Calculated properties

Q: What does TASK give for the O interstitial near the amorphous HfO2/monolayer WSe2 interface (0.1 Å into the monolayer WSe2 from interface 1, bonded to 1 Hf + 1 Se at charge 0, bonded to 3 Hf at charge -2) (remark: one site in one model; a metastable level in HSE06; includes a wider rearrangement of the stack; not converged with the cell's size; the same calculation in HSE06 missed its lab check)?
A: The thermodynamic charge transition level ε(0/-1) relative to the valence band maximum of monolayer WSe2 is 0.78 eV.

Task: estimate the HSE06 on r2SCAN geometries result for an H atom (neighbours Ga at 1.54 Å (which has 5 O), Ga at 2.13 Å (3 O); nearest O at 2.32 and 2.52 Å) at an O vacancy holding one H (charge -1; as H on metal; the missing O was bonded to 3 Ga; nearest metals Ga at 1.7 Å, Ga at 1.7 Å, Ga at 2.0 Å, Ga at 3.3 Å and Ga at 3.3 Å) in Ga2O3 (amorphous) (remark: such values missed their lab check, which had only other elements; a learned potential made the glass; metals trap two of the electrons).
Answer: C_Q(²H) 0.089 MHz and EFG asymmetry parameter η 0.01

Task: estimate the HSE06 result for W_i diffusion in cubic Y2O3 (path: the lowest for long-range travel, charge +2) (remark: the supercell may bias an open shell's anisotropy; not checked against measurements).
Answer: lowest principal value of the migration dipole tensor, P_saddle − ⟨P_ground⟩ with the ground state averaged over its orientations (positive when it dilates the lattice) -7.7 eV, intermediate principal value of the saddle-point elastic dipole tensor relative to the orientation-averaged ground state (positive = expansive) 9.4 eV and largest principal value of the saddle-point elastic dipole tensor relative to the orientationally averaged ground-state dipole tensor (positive for lattice expansion) 13.4 eV

Task: estimate the PW6B95-D3(BJ)//ωB97X-D3(BJ) result for the ligand-exchange pathway from WOF4 + Al(CH3)2Cl to WOClF3 + Al(CH3)2F in the gas phase (remark: not checked against measurements).
Answer: molar reaction enthalpy Δ_rH at T = 298 K -1.1 kJ mol⁻¹

Task: estimate the r2SCAN+rVV10 result for a C atom (in C6O5W; bonded to O and W; C-O 1.15 Å, C-W 2.00 Å; one of 2 alike) of reacted W(CO)6 (split into C6O5W (on Si and Ti) and O (on Si and Ti)) on clean C54-TiSi2(001) slab (coverage 0.64 per nm²) (remark: the thin slab distorts; the surface is metastable, as it has a lower form; other products may be lower).
Answer: vertical distance above the highest heavy atom of the adsorbate-free surface 4.9 angstrom

Task: estimate the optB88-vdW//rev-vdW-DF2 result for the surface reaction CH3OH_ads → CH3O_ads + H_ads on Ir(211) with 12.8 × 10¹⁴ cm⁻² of preadsorbed F (1.09 nm² cell) (remark: the same calculation in rev-vdW-DF2 missed its lab check on clean surfaces' barriers; the layer rearranges into a higher form than its reference, and a lower one may exist; the barrier may be far too high, as the path may not begin at the reactant's lowest pose).
Answer: E_a of the reverse step, with the products adsorbed apart as the reference 0.63 eV

Task: estimate the DD-PBE0 on HSE06 geometries result for Pd on Ga's site in wurtzite GaN (P63mc) (charge -1, spin 1, about Cs symmetry, nucleus: Ga with 4 N at 1.91 to 1.95 Å, 3.19 Å from the atom with the most spin) (remark: the isotropic part lacks core polarization).
Answer: ⁶⁹Ga isotropic hyperfine coupling -9.48 MHz and ⁶⁹Ga anisotropic hyperfine parameter b (A∥ = a + 2b) 0.97 MHz

Q: What does transition-state theory on rev-vdW-DF2//r2SCAN+rVV10 give for the reaction O-H* + SnCl4 → O-SnCl3* + HCl (first ligand exchange) on hydroxylated bixbyite In2O3(111) surface with a bridging OH density of 3.4 nm⁻² (1.78 nm² cell) (remark: r2SCAN+rVV10 missed its lab check on barriers; a lower path may exist; the products lie above the transition state)?
A: The lg(r/s⁻¹) per free surface site, gas → TS, 1 Torr, 400 °C is 2.9, the log10 of the surface reaction rate constant in s⁻¹, starting from the adsorbed state, at 100 °C is -2.9, the log10 of the surface reaction rate constant in s⁻¹, starting from the adsorbed state, at 200 °C is 0.6, the log10 of the surface reaction rate constant in s⁻¹, starting from the adsorbed state, at 300 °C is 2.8 and the log10 of the surface reaction rate constant in s⁻¹, starting from the adsorbed state, at 400 °C is 4.4.

Task: estimate the PBEsol on r2SCAN geometries result for a substitutional Cu impurity at the Rh site (Cu_Rh) in RhSi (Pnma) (remark: not checked against measurements).
Answer: heat of solution of copper (references: bulk Cu and bulk Rh) 1.64 eV

Q: What does ωB97M-V/SMD//B3LYP-D4 with no outer waters and a literature proton hydration energy give for [TiF4(H2O)2](aq) + e⁻ ⇌ [TiF4(H2O)2]⁻(aq) (remark: this method missed its lab check; the method's mean absolute error on like measurements is 0.49 V)?
A: The standard half-cell reduction potential versus SHE is -0.33 V.

Task: estimate the ωB97X-D3(BJ) result for the gas-phase oxidative addition NbCp(CO)3 + CH4 → NbH(CH3)Cp(CO)3.
Answer: entropy of reaction at 298 K and 1 bar -141.4 J/(mol K) and ΔZPE_rxn -2.5 kJ mol⁻¹

Task: estimate the r2SCAN+rVV10+SOC result for Nb on N's site in free-standing monolayer h-BN (remark: the conduction band edge is a weakly bound state; such values missed their lab check).
Answer: charge-state transition level (+/2+) under the CBM 6.88 eV

Task: estimate the PBEsol result for diffusion of the pair of substitutional P and a vacancy on Ni sites in bulk CsCl-type NiAl (remark: not checked against measurements; a path might leave an antisite behind).
Answer: E_mig 1.95 eV

Q: What does binary-encounter-Bethe (BEB) theory on G0W0 levels//ωB97X-D3(BJ) give for gaseous BMe(OMe) (name: methoxo(methyl)boron) (remark: not checked against measurements)?
A: The total cross section for ionization by electron impact at 50 eV is 9.30 Å², the total cross section for ionization by electron impact at 70 eV is 9.90 Å², the total cross section for ionization by electron impact at 100 eV is 9.68 Å², the total cross section for ionization by electron impact at 200 eV is 7.74 Å², the total cross section for ionization by electron impact at 500 eV is 4.57 Å² and the total cross section for ionization by electron impact at 1000 eV is 2.78 Å².

Task: estimate the ωB97X-D3(BJ) result for the gas-phase protolysis SnH2Cl2 + H2 → SnH3Cl + HCl.
Answer: entropy of reaction at 298 K and 1 bar 18.6 J/(mol K) and ΔZPE_rxn 5.3 kJ mol⁻¹

Task: estimate the B3LYP-D4/C-PCM result for the cleavage of the Ge–Si bond by aqueous OH⁻ in the Ge(SiH3)(OH)2-SiH3 cluster model of SiGe (1 further explicit water, etchant at 1 mol/L, associative path) (remark: this method missed its lab check; with so few waters the barrier may be far off; ωB97M-V's barriers for Ge and SiGe are far above those from measured etch rates).
Answer: Gibbs energy change at 25 °C on going from the structure at the foot of the ωB97M-V barrier to the one at its top 75.0 kJ mol⁻¹

Q: What does r2SCAN give for a substrate-free layer, 1.83 nm thick, parallel to the (100) plane of Al2Sc (Fd-3m) (19 atomic layers, both faces Al-terminated)?
A: The N(E_F) is 0.521 states/(eV atom).

Task: estimate the HSE06 result for a single oxygen vacancy with an added NH unit near the amorphous SiO2/amorphous InGaZnO4 heterointerface (2.2 Å into the amorphous InGaZnO4 from interface 1) (remark: one site in one model; a metastable level; the passivant doesn't stay bonded at the defect; the defect moves or rebonds away from this site; includes a wider rearrangement of the stack; this method missed its lab check).
Answer: trap energy E_T − E_V for the +3/+2 transition, with respect to the a-InGaZnO4 valence band 1.57 eV

Task: estimate the rev-vdW-DF2 result for SiH3/IrSi(011) (b < a < c setting, Si-terminated) with 7.6 Si/nm² preadsorbed (1.57 nm² cell) (remark: this method missed its lab check on clean surfaces).
Answer: formation energy with SiH4(g) and H2(g) as reference states -0.69 eV

Task: estimate the PBEsol on rescaled r2SCAN geometries result for a substrate-free layer, 0.68 nm thick, parallel to the (100) plane of HfN (Fm-3m) (3 atomic layers) (remark: this method missed its lab check on elements' work functions).
Answer: Φ 2.26 eV

Q: What does HSE06-D3(BJ)//r2SCAN+rVV10 give for the etch step (*Ge)2(*GeI)GeI → the surface without it + GeI2(g) (GeI2 leaving, with its neighbour's I; once the site has reacted with 1 I2) on bare Ge(100) with tilted surface dimers in a p(2×2) arrangement (1.28 nm² cell) (remark: r2SCAN+rVV10 missed its lab check on desorption; for the first to leave a perfect terrace; its electronic state is in doubt)?
A: The energy change of reaction through to fully separated products is 4.66 eV.

Q: What does r2SCAN give for a Ti–Mg defect pair (Ti_Si–Mg_Si) in 4H-SiC (P6_3mc) (4H polytype, charge -2, C1 symmetry, local vibrational mode: the highest of 5, mostly of atoms other than the defect's Mg) (remark: may lie within the host's longitudinal optical band)?
A: The kinetic energy distribution (KED) fraction for one carbon atom 2.07 Å from the defect's magnesium is 0.37, the greater of the fractional contributions to the mode kinetic energy from the 2 C neighbours 2.08 Å away from the Mg of the defect is 0.15, the kinetic energy fraction of the mode localized on the smaller contributor of the 2 C neighbors at 2.08 Å from the defect Mg is 0.05 and the kinetic energy distribution (KED) fraction for one carbon atom 2.09 Å from the defect's magnesium is 0.03.

Q: What does transition-state theory on RPBE with r2SCAN+rVV10's prefactor give for a Co monomer at a close-packed step on Au(100) (remark: the same calculation in r2SCAN+rVV10 missed its lab check on barriers)?
A: The step-edge diffusion hop rate per path along the lower side of the step at 25 °C is 7400 s⁻¹, the step-edge diffusion hop rate per path along the lower side of the step at 100 °C is 430000 s⁻¹, the step-edge diffusion hop rate per path along the lower side of the step at 250 °C is 4.5e+07 s⁻¹ and the step-edge diffusion hop rate per path along the lower side of the step at 400 °C is 5.9e+08 s⁻¹.

Task: estimate the HSE06 result for a Zr–Ti defect pair (Zr_Hf–Ti_Hf) in monoclinic HfO2 (P2_1/c) (charge +1, spin 1/2, about C1 symmetry, nucleus: Ti with 7 O at 1.88 to 2.24 Å, part of the defect, 2.06 Å from the atom with the most spin) (remark: not checked against measurements).
Answer: e²qQ/h of ⁴⁷Ti 11.1 MHz and EFG asymmetry parameter η 0.18